Computed values

Within PET-OMAD-S (machine-learned potential), Mg2PtHg (space group P63/mmc) is found to have a G_H of 15.41 GPa, an isotropic Young's modulus in the Voigt–Reuss–Hill (VRH) scheme of 43.61 GPa, an elastic stiffness coefficient c11 of 132.8 GPa, an elastic stiffness coefficient c12 of 122.9 GPa, an elastic stiffness coefficient c13 of 32.87 GPa and an elastic stiffness coefficient c33 of 144.1 GPa.